PdCl2 (space group C2/m) by rev-vdW-DF2 => min. optical phonon freq. at Γ (imag. as negative) 52.53 cm⁻¹
PtNiSi2 (space group P4mm) by WC => DOS within ~0.2 eV of EF 0.249 states/eV per atom, avg. Fermi velocity vF 5.772 10⁵ m/s